DFT results

We ran DFT (PBEsol) on tetragonal Ta₄NbGe₃ [I4/mcm, #140] and found that its volume is 16.2 A^3/atom.
We ran SevenNet-0 (machine-learned potential) on a neutral Rb monovacancy (V_Rb) in tetragonal RbMgBi [P4/nmm, #129] (relative to the pure elements, supercell of 24 atoms) and found that its defect formation enthalpy ΔH_f is 0.96 eV.
When a neutral Y-on-Pd antisite (next to 4 Ca and 8 Pd) in CaYPd6 [P4/mmm] (32-atom cell) is calculated with DFT (r2SCAN), the mean radial displacement of the defect's first coordination shell (positive outward) is 0.063 Å and the displacement d_max of the most displaced host atom is 0.223 Å.
We ran DFT (r2SCAN) on the (11-20) face of hexagonal Na₂TaVSe₄ [P-6m2, #187] (film thickness 8.6 Å) and found that its largest on-site spin moment is 2.134 μB.
When neutral interstitial N (Nᵢ) in tetragonal ScPd₅In₂ [I4/mmm, #139] (32 atoms/cell) is calculated with DFT (LDA), the N(E) within ~0.4 eV of E_F is 0.341 states/eV per atom.
When GeSi3C [R-3m] is calculated with DFT (PBEsol), the single-crystal elastic constant C33 is 256.7 GPa, the single-crystal elastic constant C44 is 56.26 GPa, the Hill-averaged Poisson ratio is 0.231, the polycrystalline longitudinal sound velocity is 7.447 km s⁻¹, the speed of sound (shear waves, polycrystal) is 4.404 km s⁻¹ and the Debye temperature from elastic wave velocities is 564.8 K.
We ran r2SCAN+D3(BJ)-ATM on the (1 1 0) face of monoclinic La₃CuO₆ [P2/m, #10] (film thickness 6.3 Å) and found that its ionisation energy is 5.32 eV.
We ran DFT (PBEsol) on triclinic CsVAsPS₇ [P1, #1] and found that its volume is 25.4 A^3/atom.